Simulation summary

At the DD-PBE0 on HSE06 geometries level, C on O's site in wurtzite ZnO (space group P63mc) (charge +1, spin 3/2, about C3v symmetry, nucleus: Zn with 4 O at 1.96 to 1.98 Å, 3.8 Å from the atom with the most spin, mean of 3 alike) (remark: this charge is never the stable one; the isotropic part lacks core polarization) shows a ⁶⁷Zn isotropic hyperfine interaction A_iso of -0.73 MHz and a ⁶⁷Zn dipolar hyperfine coupling T (A∥ = a_iso + 2T) of 0.06 MHz.